Compound  Symmetry  Case  Method  Remark  Result
the gas-phase dissociation TiF2(NMe2)⁻ → TiF(NMe2) + F⁻  -  -  ωB97M-V//ωB97X-D3(BJ)  not checked against measurements; a ground state's spin is unsure  dissociation energy at 0 K 3.71 eV
WSi2  I4/mmm  C11b structure, in biaxial tension in (001), equal strains in the plane, free along its normal  DFT-r2SCAN  -  strain normal to the plane (at 0.8% biaxial strain) -0.3 %; strain normal to the plane (at 2% biaxial strain) -0.6 %; strain normal to the plane (at 4% biaxial strain) -1.1 %; strain normal to the plane (at 6% biaxial strain) -1.6 %; strain normal to the plane (at 8% biaxial strain) -2.0 %; strain normal to the plane (at 10% biaxial strain) -2.4 %
titanium silicide TiSi  Pnma, no. 62  Ti excess of 0.2 at.%  r2SCAN + dilute-defect thermodynamics  this method missed its lab check on diffusion in compounds  effective activation energy at 300 °C of diffusion by the Si vacancy, formation plus migration (along c) 3.60 eV; effective activation energy at 300 °C of diffusion by the Ti vacancy, formation plus migration (along c) 7.46 eV; effective activation energy at 300 °C of diffusion by the divacancy, formation plus migration (along c) 5.80 eV; effective activation energy at 300 °C of diffusion by the Si interstitial, formation plus migration (along c) 7.57 eV
gas-phase reaction WF5(NH2)⁻ → WF4(NH2)⁻ + F  -  -  ωB97M-V//ωB97X-D3(BJ)  not checked against measurements  dissociation energy at 0 K 5.47 eV
bare m-ZrO2(-111) surface  -  reacted SiCl4 (split into Cl3Si (on O and Zr) and Cl (on Zr)), adsorbed at an areal density of 0.75/nm²  r2SCAN on r2SCAN+rVV10 geometries  other products may be lower  shift of the vacuum level by the adsorbate (relative to the adsorbate-free surface) 0.11 eV
otherwise H-covered 3C-SiC(001)-2×1  -  band of the Si-C stretch of CH bonded to C and Si (mixed with the motion of the slab's own bonds; 2 modes per cell) at the reacting site after the step C2H2(g) → C2H2* (at the two atoms of one dimer (bare Si and bare Si)), cell covering 1.5 square nanometres  rev-vdW-DF2  the product may have lower forms; less sure, as it couples to atoms that were held  harmonic wavenumber (intensity-weighted mean) 702 cm-1
bare TiN(100)  -  surface Ti atom (bonded to 5 N, and to O of the adsorbate; 0.1 Å below the adsorbate-free surface's top heavy atom; one of 4 alike) beside intact adsorbed Hf(OMe)4, coverage 0.86 per nm²  PBEsol ΔSCF on r2SCAN+rVV10 geometries  its lab check passed, but had no case like this  core-level Ti 2p3/2 binding-energy shift (relative to the substrate's own line) 0.06 eV
(101)-oriented alpha-cristobalite SiO2 with 4.9 Q3 Si-OH surface sites per nm²  -  band of the rock of CH3 bonded to N (mixed with the rock of CH3 bonded to C; rock of CH2 bonded to C and N; the higher in wavenumber of 2 such; 3 modes per cell) at the reacting site after the step O-H* + Hf(NEtMe)4 → O-Hf(NEtMe)3* + HNEtMe, cell covering 1.6 square nanometres  rev-vdW-DF2  not checked against measurements; the product may have lower forms  infrared intensity (per cell, field normal to the surface) 9.5 km/mol